W by AM05 -> density of states within about 0.4 eV of the Fermi level 0.490 states/eV per atom
Ni2La2GeSi [P4mm], gallium at the silicon position (Ga_Si), 1 in 4 by DFT (PBEsol) -> substitution energy 0.52 eV
Rb2AgBiCl6 [I4/m] by SG4 (remark: doubtful: it includes the strain energy of another functional's geometry) -> formation energy -1.26 eV per atom
HgCd2S2Se [Cmc21], aluminum at the mercury position (Al_Hg), 1 in 6 by r2SCAN meta-GGA -> theoretical widest gap near the Fermi level 0.933 eV, theoretical gap between filled and empty levels 0.000 eV
AuLaGe [P63/mmc] by HSE12s -> density of states within about 0.4 eV of the Fermi level 0.408 states/eV per atom
Sn3Ge3Si2 [Pm], Al substituting for Sn (next to 3 Ge and 1 Sn), 1 in 12 by HSE06 hybrid DFT (remark: doubtful: it includes the strain energy of another functional's geometry) -> substitution energy 0.21 eV
AlGaSrSe4 [P4/nbm], (101) face, 9.6 Å film by HSE06 hybrid DFT -> ionization energy 6.33 eV
BiTaNa2O6 [R3], titanium at the bismuth position (Ti_Bi), 1 in 4 by HSE06 hybrid DFT (remark: doubtful) -> net spin moment of the cell 0.500 μB, largest spin moment on one atom 0.061 μB
BiCuYb [P63mc], (10-10) face, 4.0 Å film by MACE-MPA-0 (machine-learned potential) -> surface energy 0.72 J/m²
Al4AgPd3Y2 [C222], indium at the palladium position (In_Pd) (4-fold site), 1 in 9 by r2SCAN meta-GGA -> lattice constant a 5.979 Å, lattice constant b 6.013 Å, lattice constant c 10.59 Å, mean distance from the doped site to its 4 nearest neighbours 2.764 Å, change in volume per atom 1.753 %
WC-type VN [P-6m2] by DFT (PBEsol) -> theoretical band gap 0.00 eV; vs experiment: VN (NaCl type, Fm-3m): band gap 0 eV (a metal, no gap)
Al4CuTi [I4/mmm], zirconium at the titanium position (Zr_Ti), 1 in 4 by mBEEF -> density of states within about 0.4 eV of the Fermi level 0.727 states/eV per atom